With optB88-vdW, we obtain for CaMn2O8 [P-3m1] a lowest optical phonon at the zone centre (negative if imaginary) of 63.07 cm⁻¹.